Calculations on MnIn18Ga17As35Se [Pm] with r2SCAN+rVV10 yield a volume per atom of 25 Å3/atom.

With r2SCAN, we obtain for monoclinic Sr$_{18}$BiV$_{11}$O$_{48}$ [#8] a volume per atom of 14 Å3/atom.

With r2SCAN, we obtain for Cu3ZnAlSnO6 [C2] a volume per atom of 12 Å3/atom.

Calculations on monoclinic GdHfTaO$_{6}$ [#14] with r2SCAN yield a volume per atom of 13 Å3/atom.